Calculated properties

Compound & Space group & System & Theory & Remark & Result \\
\hline
monoclinic (P21/c) HfO2 with Mg on 6.25% of the cation sites and W on 6.25% of the cation sites & - & stress-free, one quasi-random Hf28Mg2W2O64 cell & r2SCAN+rVV10 & - & crystal density 9.851 g/cc; effective phonon frequency of the polar modes 338 cm⁻¹ \\
Ge-doped wurtzite Zn0.67Mg0.33O with Ge on 4.17% of cation sites and charge-compensating vacancies on 4.17% of cation sites & - & 0 GPa, Zn28Mg16Ge2O48 quasirandom supercell, single configuration & r2SCAN+rVV10 & - & crystal density 4.634 g/cc; effective polar phonon frequency (⊥ c) 422 cm⁻¹; effective polar phonon frequency along c 378 cm⁻¹ \\
amorphous Ti60W15N25 & - & melt-quenched & DFT (PBEsol) & a learned potential made the glass & volumetric mass density 7.43 g/cc \\
Mo & Im-3m & randomly placed Sb atoms on Mo sites, 12.0 per 100 lattice sites & DFT (PBEsol) & - & crystal density 10.4 g/cc; relative volume difference from the pristine crystal with the same number of sites (uncertain by 0.5 percentage points or more) 3.6 % \\
tantalum (Ta) & Im-3m & Nb randomly substituted for Ta, 6.0 for every 100 atomic sites of the perfect crystal & DFT (PBEsol) & - & crystal density 16.6 g/cc; relative volume difference from the pristine crystal with the same number of sites (uncertain by 0.5 percentage points or more) 0.0 % \\
tetragonal (P42/nmc) phase of ZrO2 doped with Gd on 12.5% of cation sites, with 3.12% of the O sites vacant for charge compensation & - & epitaxially strained to the (001) plane of the polar phase at +2% biaxial strain, in its own lowest-energy orientation, single Zr28Gd4O62 SQS & r2SCAN+rVV10 & the tetragonal cell is distorted, and is tetragonal only on average & crystal density 6.041 g/cc; effective phonon frequency of the polar modes 277 cm⁻¹ \\
vacancy-compensated Pr-doped Hf0.5Zr0.5O2 (monoclinic, P21/c) with 6.25% Pr on cation sites and 1.56% vacancies on O sites & - & 0 GPa, Hf15Zr15Pr2O63 quasirandom supercell, single configuration & r2SCAN+rVV10 & - & crystal density 7.843 g/cc; effective phonon frequency of the polar modes 337 cm⁻¹ \\
tetragonal ZrO2 (P42/nmc) whose cation sites are 3.12% Y and 3.12% Gd and whose O sites are 1.56% vacant for charge compensation & - & 0 GPa, Zr30YGdO63 quasirandom supercell, single configuration & r2SCAN+rVV10 & - & crystal density 6.135 g/cc; effective phonon frequency of the polar modes 225 cm⁻¹ \\
(Sc, Mo) co-doped monoclinic HfO2 (P21/c) with 6.25% Sc and 3.12% Mo on the cation sites & - & 0 GPa, Hf29Sc2MoO64 quasirandom supercell, single configuration & r2SCAN+rVV10 & - & crystal density 9.719 g/cc; effective phonon frequency of the polar modes 344 cm⁻¹ \\
copper dialuminide (CuAl2) & I4/mcm & Hf randomly substituted for Al, defect-to-lattice-site ratio 11.9:100, corresponding to 18% of the aluminum positions & DFT (PBEsol) & - & crystal density 6.32 g/cc; relative volume difference from the pristine crystal with the same number of sites (uncertain by 0.5 percentage points or more) 3.8 % \\